Simulation summary

BaMgBiH in P4/nmm, (100) surface, 4.7 Å film; r²SCAN+D3(BJ); E_vac − E_VBM: 3.18 eV
Sr2CoTeO6 in P21/c, Fe substituting for Co, 1 in 4; DFT-r2SCAN; total spin magnetic moment of the cell: 13 Bohr magnetons; max. atomic spin moment ms: 3.566 Bohr magnetons
Hf2Ti2Se7Te in Pm, two-dimensional structure, 2 layers; rVV10; theoretical band-gap energy: 0.00 eV
Hf3TiTe8 in R-3m; rVV10; bulk elastic modulus: 28 GPa
TiRu5Si4 in P4/mmm; optPBE-vdW; density of electronic states g(E) within roughly 0.4 eV on either side of the Fermi level: 0.275 states/eV per atom
V2In(110) in I4/mmm, 4.5 Å film; TM; surface energy σ: 2.08 J/m²
nickel dioxide in P63mc, two-dimensional structure, 4 layers; rev-vdW-DF2; electron affinity (EA): 7.34 eV
chromium phosphide, film, in (100) orientation,, about 9 Å thick, with V for the outermost Cr; DFT-r2SCAN (remark: doubtful); magnetic moment: 0.37 μB/atom
Ta4Nb2C5 in C2/m, Cl substituting for C (site 3 of 3), 20% Cl; DFT-r2SCAN; cell parameter a: 5.617 angstrom; b lattice parameter: 9.897 angstrom; unit cell dimension c: 5.568 angstrom; average bond length at the dopant site (6 nearest neighbors): 2.541 angstrom; volume change per atom: 9.274 %
TiVO4 in I-4m2; LAK; density of electronic states g(E) within roughly 0.4 eV on either side of the Fermi level: 0.434 states/eV per atom; spin polarization ratio near the Fermi energy: 99.65 %; max. atomic spin moment ms: 1.055 Bohr magnetons
Mg3Co4Si4 in I-43m, Cd at the Mg position, 1 in 12; DFT (LDA); density of electronic states g(E) within roughly 0.4 eV on either side of the Fermi level: 0.414 states/eV per atom
NaBi2NbO6 in P21/c, (010) surface, 9.1 Å film; DFT-HSE06; mean distance to the closest neighbouring atom: 2.021 angstrom; vertical distance between the film's topmost and bottommost nuclei: 8.319 angstrom; shortest interatomic distance: 1.823 angstrom
ScCuSe2(100) in C2/m, 12.5 Å film; BEEF-vdW; theoretical lowest direct bandgap: 0.785 eV
HfTiSnS6 in Cm; rev-vdW-DF2; E_f: -1.19 eV/atom
CoNiCu2 in P3m1; SevenNet-l3i5 (machine-learned potential); elastic stiffness c44: 43.97 GPa; ν (Hill average): 0.363
NiAu4 in I4/m, (101) surface, 10.0 Å film; AM05; density of electronic states g(E) within roughly 0.2 eV on either side of the Fermi level: 0.627 states/eV per atom
Nb4GeSe8 in C2/m, two-dimensional structure, 1 layer; DFT-HSE06; theoretical band-gap energy: 0.00 eV
Ba2ZrSnO6 in Fm-3m, As at the O position, 1 in 24; WC; total spin magnetic moment of the cell: 1 Bohr magnetons; max. atomic spin moment ms: 0.505 Bohr magnetons
Ta3Nb2Au(110) in P4/mmm, 9.4 Å film; PET-OMAD-S (machine-learned potential); surface energy σ: 2.17 J/m²
ZnAl2SeTe3 in P1; vdW-DF2; electron effective mass: 0.15 m_0
Hg3Zn4Te7 in P1, In substituting for Zn (site 2 of 4), 1 in 8; r²SCAN+D3(BJ)-ATM (remark: doubtful); substitution energy: 0.92 eV
CoAg3Al3 in R3m; EAM (force field); lowest optical-branch frequency at the BZ center (negative for an imaginary mode): 35.20 cm⁻¹
titanium monoselenide, film, in (11-20) orientation,, about 8 Å thick, with Te for the outermost Se; HISS; theoretical band-gap energy: 0.00 eV
LaPt4CuAlGa in P2/m; DFT-r2SCAN; mass density: 12.88 g/cc; mean distance to the closest neighbouring atom: 2.627 angstrom; cell parameter a: 7.332 angstrom; b lattice parameter: 4.250 angstrom; unit cell dimension c: 9.254 angstrom; angle between the a and c axes of the conventional cell: 105.1 °